Task: estimate the DFT-PBEsol result for triclinic FeNi4Pd4PtV2 (No. 1).
Answer: net spin moment 0.49 μB per atom

Q: What does DFT-HSE06 give for trigonal intermetallic RuAl4Ni5 (No. 156)?
A: The average DOS within approximately ±0.2 eV of the Fermi level is 0.334 states/eV per atom, the spin polarization near EF is -22.03 % and the highest spin magnetic moment among all atomic sites is 1.150 μ_B.

Q: What does v2-sregTM give for Ni2Ge3Si (Aem2) (at 4.5 GPa)?
A: The average DOS within approximately ±0.4 eV of the Fermi level is 0.348 states/eV per atom.

Q: What does DFT-PBEsol give for TaW7 (Immm)?
A: The Debye characteristic temperature from elastic data is 370.1 K.

Q: What does N12-SX give for cubic Y3TiN (yttrium titanium nitride) (No. 221) (remark: doubtful)?
A: The net spin moment is 0.79 μB per atom.

Q: What does DFT-r2SCAN give for Ag3Zn6Ga2BO12 (I222)?
A: The mean atomic volume is 11.9 Å^3/atom.

Task: estimate the AM05 result for AsSbSTe2 (Imm2).
Answer: average DOS within approximately ±0.2 eV of the Fermi level 0.590 states/eV per atom

Task: estimate the DFT-PBEsol result for orthorhombic intermetallic La2Cu2AlGa5 (No. 38) (uniaxial strain ε = +2.4% along [001]).
Answer: mean atomic volume 18.8 Å^3/atom